Simulation summary

* polar orthorhombic (Pca21) ZrO2 with N on 1.56% of the anion sites and H on 1.56% of the anion sites, supercell of Zr32O62NH, σij = 0 for all components: r2SCAN+rVV10 effective coordination number (ECN) of H 2.9, mean bond length of hydrogen atoms 2.182 Å
* P21/c HfO2 co-doped with 3.12% Y on the cation sublattice and 1.56% H on the anion sublattice, σ = 0, single SQS configuration, Hf31YO63H: r2SCAN+rVV10 effective coordination number (ECN) of H 2.9, mean bond length of hydrogen atoms 2.114 Å